First-principles data

We ran DFT-PBEsol on Ga3Cd3As3SeS2 (space group #8) and found that its me* is 0.04 m0.